Formula	Space group	Case	Method	Remark	Result
molybdenum	Im-3m	random substitution of molybdenum by chromium, 25.0 defects per 100 lattice sites, initialized ferromagnetically	PBEsol	from only two cells	crystal density 9.88 g/cm^3; volumetric strain with respect to the ideal crystal with an equal number of sites (error bar of at least 0.5 percentage points) -6.2 %
SiHCl3 adsorbed on Ge(100)-(2×1), with one OH and one H on each dimer, and every OH on the same side of the row	-	coverage 0.78 per nm², intact	rev-vdW-DF2//r2SCAN+rVV10	not checked against measurements; at best metastable, as a reacted form is lower in r2SCAN+rVV10	adsorption energy E_ads (negative = exothermic) -0.45 eV
initially bare α-Al2O3(1-102) with 6.6 × 10¹⁴ O atoms/cm² each replaced by 2 F	-	reaction O(surface) + F2(g) → 2 F(surface) + 1/2 O2(g), cell area 1.22 nm²	HSE06//r2SCAN+rVV10	not checked against measurements; a rebuilt layer, which a real surface needn't reach	coverage-averaged reaction energy, 0 → this coverage -5.21 eV
a-InGaO (In:Ga = 1:5)	-	O atom (bonded to 1 In and 2 Ga; 3.24 Å from the defect) at an O vacancy holding two H (charge +2; as one H on metal and a hydroxyl; the missing O was bonded to 1 In and 2 Ga; nearest metals Ga at 1.8 Å, Ga at 1.9 Å, In at 2.3 Å, Ga at 3.1 Å and Ga at 3.3 Å)	r²SCAN	such values missed their lab check; a learned potential made the glass	electric quadrupole coupling constant C_Q of the O-17 nucleus 5.13 MHz; electric field gradient asymmetry parameter 0.84
H2 adsorbed on Ru(10-15) precovered with 1.8 dmpd per nm²	-	1.69 nm² cell, dmpd: 2,4-dimethylpentadienyl	RPBE//rev-vdW-DF2	the same calculation in rev-vdW-DF2 missed its lab check on clean surfaces; an adsorbed state may be short-lived; it may split as it lands; the clean surface's cell may differ in width	change in adsorbate binding energy from the clean surface (positive = weakened, negative = strengthened) 0.10 eV
polar o-phase (Pca21) Hf0.5Zr0.5O2 (001) layer between two grounded Si-terminated CoSi2 (001) contacts	-	8 cation planes thick, ordered alloy, fluorite-type CoSi2 strained to fit the film, abrupt single-domain model, polarization counted from cubic fluorite, with 1/2 H added for each outermost cation at its top interface, polarized toward the top interface	r2SCAN+rVV10	not checked against measurements	mean cation–anion relative polar displacement along the plane normal in the bulk 0.29 angstrom
regular N atom (as a self-trapping site) near the interface of SiO2 on Si3N4	-	3-coordinated site (all Si) in amorphous Si3N4, 3.1 Å away from interface 1	HISS	one site in one model; the glass itself may hold the carrier; the same calculation in HSE06 missed its lab check	thermodynamic charge-state transition energy (-1/-2) measured from the valence band top of amorphous Si3N4 4.51 eV
bare GaN(10-10)	-	etch step (*N)2(*NH)GaBr → the surface without it + GaBr(g) (GaBr leaving; once the site has reacted with 1 HBr), 0.99 nm² cell	r2SCAN+rVV10	it's only for a move to another site; the saddle covers only part of the step; the saddle may be that of another motion	ZPVE correction to the barrier height -0.08 eV
amorphous In-Ga-Zn-O (In:Ga:Zn = 1:3:6)	-	O atom (neighbours Ga at 1.94 Å (which has 4 O), Zn at 2.00 Å (5 O), Zn at 2.03 Å (4 O), In at 2.17 Å (5 O); 2.52 Å from the defect) at an O vacancy (charge +2; the missing O was bonded to 1 In, 1 Ga and 2 Zn; nearest metals Ga at 2.2 Å, Zn at 2.2 Å, Zn at 2.3 Å, In at 2.5 Å and Zn at 2.9 Å)	r²SCAN	such values missed their lab check; a learned potential made the glass	electric quadrupole coupling constant C_Q of the O-17 nucleus 3.35 MHz; electric field gradient asymmetry parameter 0.45
a-InGaO (In:Ga = 1:2)	-	O atom (bonded to 3 Ga; 2.85 Å from the defect) at an O vacancy (charge +2; the missing O was bonded to 3 Ga; nearest metals Ga at 2.2 Å, Ga at 2.6 Å, Ga at 2.6 Å, Ga at 3.1 Å and Ga at 3.2 Å)	r²SCAN	such values missed their lab check; a learned potential made the glass; includes a lasting rearrangement of the glass	electric quadrupole coupling constant C_Q of the O-17 nucleus 5.42 MHz; electric field gradient asymmetry parameter 0.37
amorphous In-Ga-Zn-O (In:Ga:Zn = 1:4:1)	-	O atom (neighbours Ga at 1.80 Å (which has 4 O), Ga at 1.85 Å (4 O), Ga at 1.93 Å (5 O)), defect-free quenched configuration #7	HSE06 ΔSCF on r2SCAN geometries	not checked against measurements; a learned potential made the glass	O 1s XPS binding energy shift vs. the mean over O atoms in the defect-free film 0.80 eV
the aqueous cleavage of the Si-O bond of Si(OH)3-OH by HF2⁻	-	6 further explicit waters, etchant at 1 mol/L, associative path	PBE0-D3(BJ)/SMD//B3LYP-D4	this method missed its lab check	Gibbs free energy barrier at 25 °C (largest rise from the reactants or any preceding minimum) 50.8 kJ/mol; common logarithm of the transition-state theory (TST) rate per bond per second in 1 molar etchant at 25 °C 3.9
a 6-layer stack of MoS2 in AbA BcB CaC BcB AbA BcB stacking	-	sites lettered from the bottom, anions in capitals	optB86b-vdW	not checked against measurements	VBM energy with the top-side vacuum level set to zero -5.471 eV; CB edge position vs. top vacuum level -4.529 eV
zinc-blende Si0.5Ge0.5	-	substitutional Ir impurity at the Si site, an ordered alloy, charge 0, spin 1/2, about C3v symmetry, nucleus: Ir with 4 Ge at 2.38 to 2.39 Å, part of the defect and with the most spin	HSE06	transition-metal guests' couplings missed their lab check; much of the isotropic part may be the PAW potential's error; the PAW potential made test molecules' isotropic parts too large; the orbital term is left out, and may be large; the isotropic part lacks core polarization; in a test radical the isotropic part was over 25% off the all-electron value	¹⁹³Ir isotropic hyperfine parameter a -13.8 MHz
beta-gallium oxide	C2/m	substitutional Li impurity at the Ga site paired with a substitutional Be impurity at the Ga site, charge -2, spin 1/2, on the Ga site with 4 O at a mean 1.84 Å and the Ga site with 6 O at a mean 2.00 Å, about C1 symmetry, nucleus: O with 1 Be at 1.69 Å, 1 Ga at 1.88 Å and 1 Li at 2.26 Å, with the most spin	HSE06	-	¹⁷O principal hyperfine coupling constant (smallest in magnitude) 75.9 MHz; intermediate-magnitude principal value of the ¹⁷O hyperfine tensor 78.8 MHz; largest-magnitude principal value of the ¹⁷O hyperfine tensor -318 MHz; core-polarization contribution to the ¹⁷O isotropic hyperfine coupling constant 112 MHz
V_O defect in the interface region of Al2O3 on Si(001)	-	2.8 Å into the amorphous Al2O3 from interface 1, the upper (001) face of Si against Al2O3, total charge 0, reaction: the O vacancy + H2 → 2 H on its cations	r2SCAN + harmonic transition-state theory	one path at one site in one model; only H's modes are counted; no tunnelling; not checked against measurements	hydrogen/deuterium rate ratio of the forward reaction at 125 °C 2.7; hydrogen/deuterium rate ratio of the forward reaction at 400 °C 2.3; reverse H/D kinetic isotope effect at 125 °C 2.0; reverse H/D kinetic isotope effect at 400 °C 1.6